Simulation summary

Task: estimate the rev-vdW-DF2 result for niobium monoxide [#221].
Answer: electronic DOS in a window of about ±0.2 eV centered on the Fermi energy 0.379 states/eV per atom

Task: estimate the GFN1-xTB (tight binding) result for InB3N4 [#215].
Answer: hole conductivity effective mass (directional harmonic mean) 1.076 mₑ, polycrystalline shear modulus in the Voigt-Reuss-Hill approximation 123.6 GPa, E_VRH 318.3 GPa, C11 382.3 GPa and C12 182.7 GPa

Q: What does DFT-PBEsol give for Ti2MoCN2 [#107]?
A: The bulk elastic modulus is 304 GPa.

Q: What does DFT-PBEsol give for Pb2MgS3 [#164]?
A: The ΘD (elastic) is 262.9 K.